Q: What does RPBE give for PbSnTe4 [P3m1] (compare: mixture)?
A: The volume calculated with the RPBE functional is 38.96 A^3/atom and the ΔE_f (RPBE) is -0.087 eV per atom.

Q: What does r2SCAN with the coupling to phonons give for La5AcIn2 [I4/mmm]?
A: The r2SCAN Sommerfeld coefficient is 133.42 mJ/(mol K²).

Q: What does DFT (PBEsol) give for ZrOsP [P-62m]?
A: The net magnetization is 0.00 μB per atom.

Task: estimate the r2SCAN meta-GGA result for MgTcB4 [Pbam].
Answer: volume per atom 9.5 A^3/atom

Task: estimate the r2SCAN meta-GGA result for CuTlIn3 [P4/nmm].
Answer: volume per atom 24.2 A^3/atom

Task: estimate the HSE06 hybrid DFT result for Cs2TlScI6 [Fm-3m].
Answer: computed E_gap 3.44 eV

Task: estimate the r2SCAN+rVV10, harmonic result for TiTeS [P3m1].
Answer: r2SCAN wavenumber of the lowest Γ-point optical phonon (negative when imaginary) 121 1/cm, highest q = 0 phonon frequency from the analytic part of the r2SCAN dynamical matrix 352 1/cm, ω_min at cell-doubling q-points (r2SCAN, negative if imaginary) 26 1/cm, most negative phonon frequency at the r²SCAN level (negative denotes imaginary, 0 if there are no imaginary modes) 0 1/cm, maximum phonon frequency (r2SCAN) 352 1/cm and average phonon frequency ⟨ω⟩ calculated with r2SCAN 187 1/cm

Q: What does DFT (PBEsol) give for NbPS [Immm]?
A: The intrinsic resistivity at 300 K is 180.6 μΩ·cm.